10H-zinc monosulfide, Zn$_{\mathrm{S}}$ defect, Wyck. 2a, frac. coords. 0 0 0.28 by HSE06 → (2+/+) defect level above the top of the valence band 1.89 eV, (2+/+) defect level below the bottom of the conduction band 1.49 eV, (+/0) defect level above the top of the valence band 2.06 eV, (+/0) defect level below the bottom of the conduction band 1.32 eV, (0/-) defect level above the top of the valence band 2.99 eV, (0/-) defect level below the bottom of the conduction band 0.40 eV